ordered Rb0.5Li0.5F in C2/c / PBE+D3(BJ) / electron band mass 0.54 m_e
ordered CuGa0.5Al0.5O2 in Pnnm, biaxially strained by -4.5% in the (001) plane, cell otherwise fixed / DFT (PBEsol) / electron band mass 0.68 m_e
ordered Sn0.5Ge0.5O2 in Pmn2_1, [100] axis strained uniaxially by +0.5% / DFT (PBE) / electron band mass 0.17 m_e
ordered Sr0.5Ca0.5Zr0.5Ti0.5O3 in P-42c, uniaxially strained by +2% along [001], zero transverse strain / DFT-LDA / electron band mass 1.09 m_e
SnHfCd4O8 in P2/m, pressure: 2.5 GPa / DFT (PBEsol) / electron band mass 0.18 m_e
ordered Ba0.5Ca0.5H2 in Pmn2_1 / PBEsol+D3(BJ) / electron band mass 1.14 m_e
ordered W0.25Mo0.75Se2 in Imm2 / r2SCAN+rVV10 (remark: doubtful) / electron band mass 0.55 m_e
Mg2AsI in R3m / PBE+D3(BJ) / electron band mass 0.16 m_e
Ta2O5 in Cm / DFT-LDA (remark: doubtful: the differences between the cells may be largely numerical noise or rounding) / electron band mass 2.26 m_e
ordered Ba0.5Sr0.5HfO3 in Fm-3m / LDA (VWN) / electron band mass 0.46 m_e
Zn8S7Se in P3m1 / DFT (PBEsol) / electron band mass 0.16 m_e
La2CaS4 in I-42d / r2SCAN meta-GGA / electron band mass 0.68 m_e
α-NaOH, uniaxially strained by -1.5% along [100], zero transverse strain / revPBE+D3(BJ) / electron band mass 0.52 m_e
ZrGeSi2O8 in Cmm2 / DFT (PBEsol) / electron band mass 0.49 m_e
ordered Ba0.5Ca0.5HfO3 in I-42m / DFT (PBE) / electron band mass 0.95 m_e
Pt3PdTi4Ge4 in P-43m / GLLB-SC / electron band mass 1.29 m_e
InHF2 in P4/mmm, biaxial ε_∥ = -1.6%, (001) plane / PBEsol+D3(BJ) / electron band mass 0.29 m_e
ordered Ge0.5Si0.5O2 in P2_1, shear strain of +1.5% between the [001] and [010] directions / DFT (PBEsol) / electron band mass 0.67 m_e
Ti2SrSnO6 in Fm-3m / DFT (PBEsol) / electron band mass 0.58 m_e
ordered In0.5Ga0.5S in P-3m1 / PBE+D3 / electron band mass 0.16 m_e
WMoO6 in P4cc / RPBE (remark: doubtful) / electron band mass 0.25 m_e
anatase HfO2 / SCAN / electron band mass 0.60 m_e
ordered Hf0.75Zr0.25Se2 in C2/m, biaxial ε_∥ = -1%, (100) plane / DFT (PBE) (remark: doubtful) / electron band mass 0.40 m_e
ordered Zr0.5Hf0.5O2 in P-4m2, pressure: 9 GPa / r2SCAN meta-GGA / electron band mass 0.85 m_e